Simulation summary

crystal & case & theory & remark & result \\
\hline
bare amorphous HfO2 & reaction Ru(dmbd)(CO)3 → RuC9H10O3* (in which its C bonds to the surface's O; Ru(dmbd)(CO)3 = tricarbonyl(2,3-dimethylbutadiene)ruthenium), 1.19 nm² cell & optB88-vdW//r2SCAN+rVV10 & not checked against measurements; one patch of a glass that a learned potential made & reaction energy (from the separated reactants to the adsorbed products) -1.39 eV \\
clean Cu(111) & reaction Si(OH)(OtBu)3 → Si(OtBu)3* + OH* (Si(OH)(OtBu)3 = tris(tert-butoxy)(hydroxy)silane), simulation cell cross-section 1.48 nm² & optB88-vdW//r2SCAN+rVV10 & not checked against measurements & reaction energy (from the separated reactants to the adsorbed products, with the surface annealed) -0.04 eV \\